| compound | space group | system | functional | remark | result |
|---|---|---|---|---|---|
| (0001) surface of GaN with hydrogen coverage outside the reaction site and a single magnesium atom in the nearest like top-layer position not bonded to that site | - | reaction NH2* + H* → NH3(g) (recombinative desorption) at two neighbouring top atoms (Ga-NH2 and Ga-H), three-quarters of the surface atoms H-terminated, A = 1.05 nm² per cell | RPBE//r2SCAN+rVV10 | r2SCAN+rVV10 missed its lab check on barriers; the surface rearranged as it relaxed | ΔE‡ 0.51 eV; reverse reaction barrier relative to the adsorbed product state 1.28 eV; ΔE‡_overall, largest rise from any state to a subsequent one, desorption step included 0.78 eV |
| anatase TiO2 | - | (112) film at +2% biaxial strain, space group C2/c | r2SCAN+rVV10 | not checked against measurements | O contribution to the valence band maximum 0.98; Ti contribution to the conduction band minimum 0.98 |
| TaLiO₃ | R3c | LiNbO₃-type phase, stretched in the [101̄1̄] direction under uniaxial stress conditions | RPBE | the same calculation in r2SCAN missed its lab check | ideal tensile strength (first maximum of the true stress) 5.30 GPa |
| Al/F co-substituted tetragonal ZrO₂ of space group P42/nmc, with Al on 12.5% of cation sites and F on 6.25% of anion sites | - | zero pressure, one Zr₂₈Al₄O₆₀F₄ SQS | r2SCAN | not checked against measurements; the tetragonal cell is distorted, and is tetragonal only on average | ε∞ (mean) 4.71 |
| atomic C adsorbed on Si-terminated hexagonal MoSi2(10-11) | - | - | rev-vdW-DF2 | this method missed its lab check | formation energy relative to CH₄(g) and H₂(g) 1.57 eV |
| a-Ta₂O₅ slab with a surface OH concentration of 4.7 per nm² | - | reaction O-H* + HfCp(NMe2)3 → O-Hf(C5H5)(NMe2)2* + HNMe2 (first ligand exchange), 1.27 nm² surface cell | r2SCAN+rVV10 | one patch of a glass that a learned potential made | zero-point energy correction to the adsorption energy before reaction 0.03 eV; vibrational zero-point energy of the separated products relative to the separated reactants 0.05 eV |
| AlIr | Pm3̄m | unsupported 1.06-nm-thick nanosheet with (110) faces, made, 5 layers of atoms, upper face decorated with ordered nitrogen adatoms (7.9 nm⁻²), J ∥ [11̄0], T = 300 K | r2SCAN | not checked against measurements; the adsorbed layer is unstable against desorbing as molecules | width-normalised ballistic conductance for a chemical potential shift of -0.2 eV 7.27 G₀/nm; width-normalised ballistic conductance for a chemical potential shift of -0.1 eV 6.52 G₀/nm; width-normalised ballistic conductance for a chemical potential shift of +0.1 eV 5.01 G₀/nm; width-normalised ballistic conductance for a chemical potential shift of +0.2 eV 4.58 G₀/nm |
| the gas-phase dissociative ionization e⁻ + MoCl(OMe) → Mo(OMe) + Cl⁺ + 2 e⁻ | - | - | CCSD(T)//ωB97X-D3(BJ) | not checked against measurements | thermochemical threshold Eth(0 K) 17.22 eV |